Calculated properties

- pristine β-Ga₂O₃(010), surface Ga atom (bonded to 5 O; 1.7 Å below the adsorbate-free surface's top heavy atom) beside reacted AlMe3 (split into C2H6Al (on Ga and O) and CH3 (on Ga)), coverage 0.73 per nm²: r2SCAN ΔSCF on r2SCAN+rVV10 geometries (remark: its lab check passed, but had no case like this; the surface is metastable, as it has a lower form; its calibration, in a metal, may not carry over; other products may be lower) Ga 2p3/2 BE (vs. E_vac of the adsorbate-free surface, one-point calibration to experiment) 1123.56 eV